Calculated properties

hybrid DFT (HSE06) run on SnSi₅C₆ in No. 156, phosphorus dopant on a carbon site (site 2 of 6), 1/24 substitution (remark: doubtful) finished: total spin magnetic moment of the cell = 0.500 μB, max. atomic spin moment m_s = 0.010 μB